First-principles data

[r²SCAN] Ag5LaBa2S6 (space group C2/m, No. 12), Te_{S} defect (next to 5 Ag), 1 of 12 replaced: substitution energy = 0.60 eV
[HSE12s] AuIn4Sb (space group R-3m), (11-20) surface, 9.2 Å film (remark: doubtful): electron work function = 4.14 eV